{"formula": "Hf3Au2C2", "sg": "R-3m", "case": "(0001) surface", "xc": "r2SCAN", "surface energy γ [J/m2]": 0.92}
{"formula": "Ca46Sc3Al17", "sg": "P1", "xc": "r2SCAN", "site magnetic moment (max.) [Bohr magnetons]": 0.94, "energy change from FM to the most stable non-FM ordering [meV per magnetic atom]": -10.3}
{"formula": "AgBi23Al8O48", "sg": "Pm", "xc": "r2SCANh", "enthalpy of formation [eV/atom]": -1.64}
{"formula": "h-zirconium ruthenium phosphide", "sg": "P-62m", "case": "(21-31) surface", "xc": "r2SCAN", "surface energy γ [J/m2]": 2.02}